{"formula": "ordered Mo0.25W0.75", "sg": "P2/m", "xc": "r2SCAN meta-GGA", "mean bond length between the Mo site and its 8 nearest neighbours [Å]": 2.740}